Calculated properties

[r2SCAN+rVV10] TiPtPd2 in P4/mmm, on the lattice of HfPtPd2 (remark: doubtful: the average over energy may be far from the value at the Fermi level itself, and can even change the other way): DOS within ~0.2 eV of EF = 0.420 states/eV per atom, average Fermi velocity = 2.396 10⁵ m/s
[r²SCAN] trigonal Al₂B₆N₅P₃ in P3m1, #156, (0001) biaxial strain, ε = -4.5%: total energy per atom referenced to zero strain = 67.76 meV/atom, average in-plane stress (tensile positive) = -26.36 GPa
[r²SCAN] tetragonal Co₂NiSc₃ in P4/mmm, #123: cell parameter a = 3.154 Å, unit-cell parameter c = 9.386 Å, calculated density = 5.540 g/cc, average nearest-neighbor distance ⟨dNN⟩ = 2.710 Å, average distance between Co and its 14 nearest neighbours = 2.903 Å
[MS0] rhombohedral COZr₂ in R3̄m, #166: formation energy from the elements = -1.9 eV per atom